DFT results

orthorhombic Ca1 Cu1 Sn3 (Cmmm, orthorhombic) by r²SCAN => computed band gap 0.0 eV
trigonal F6 Li2 W1 (P-31m, trigonal) by r2SCAN+U => computed band gap 2.2 eV